monoclinic lithium titanium oxide Li2TiO3 (No. 15)
functional: hybrid DFT (HSE06)
high-frequency relative permittivity: 4.40
min ω_opt(Γ): 61 1/cm
highest zone-centre phonon wavenumber with the longitudinal-optical (LO) correction: 824 1/cm

(10-10) hexagonal intermetallic Cu3Ga surface (No. 194)
functional: DFT (r2SCAN)
electron work function: 4.6 eV